When As-on-Ga antisite at the As core of a Lomer dislocation in gallium arsenide (GaAs) [F4̄3m] (Burgers vector 1/2⟨110⟩, line along ⟨110⟩, glide plane (001), core structure: 5/7 ring, one defect per 16.0 Å of line) is calculated with HSE06 on r2SCAN geometries (remark: the same calculation in r2SCAN missed its lab check in Si; a lower bound; the crystal between the cell's cores is strongly sheared), the binding energy to the dislocation, positive if they attract, Fermi level 47% of the way up the gap, charge 0 at the core and +1 in the bulk is 0.84 eV.
We ran HSE06 on r2SCAN geometries on Ge_Si at the C core of the vacancy-type Frank partial in silicon carbide (SiC) [P6₃mc] (polytype 4H, Burgers vector b = 1/4[0001], line sense ⟨11-20⟩, fault lying in (0001), best core structure located, defects 12.3 Å apart along the core) (remark: the same calculation in r2SCAN missed its lab check in Si; the clean core has a lower form, which was corrected for; the core shifts or is rebuilt, so it depends on the defects' spacing) and found that its defect–dislocation interaction energy, attraction counted as positive, Fermi energy 0.74 eV above the valence band edge is 0.83 eV and its defect–dislocation interaction energy, attraction counted as positive, Fermi energy 2.27 eV above the valence band edge is 0.33 eV.